Computed values

α-Al2O3 (space group R-3c), C on O's site next to Mg on Al's site, charge 0, spin 1/2, about C1 symmetry, nucleus: Al with 5 O at 1.87 to 1.98 Å and 1 C at 1.94 Å, 1.94 Å from the atom with the most spin; HSE06 (remark: the isotropic part lacks core polarization); ²⁷Al principal hyperfine constant A$_{ii}$ (smallest in magnitude) -37.3 MHz; ²⁷Al principal hyperfine constant A$_{ii}$ (middle in magnitude) -37.9 MHz; largest-magnitude principal component of A(²⁷Al) -39.0 MHz
AlN, boron–boron defect pair (BAl–BAl), charge -1, spin 1/2, about C1 symmetry, nucleus: Al with 4 N at 1.89 to 1.94 Å, 2.47 Å from the atom with the most spin; HSE06 (remark: this charge is never the stable one; the isotropic part lacks core polarization); ²⁷Al principal hyperfine constant A$_{ii}$ (smallest in magnitude) 2.35 MHz; ²⁷Al principal hyperfine constant A$_{ii}$ (middle in magnitude) -16.6 MHz; largest-magnitude principal component of A(²⁷Al) -16.9 MHz